Compound	Case	Method	In-N distance to the leaving ligand in the reactant [Å]	Total Wiberg-Mayer bond order to the leaving ligand	Relaxed force constant of the bond that breaks [N/m]	Bader charge on the leaving ligand in the reactant [e]	Electronic dissociation energy to unrelaxed fragments [kJ/mol]
gas-phase reaction InH3(NCMe) → InH3 + MeCN	NCMe: acetonitrile	PBE0-D3(BJ)	2.409	0.34	45	0.05	63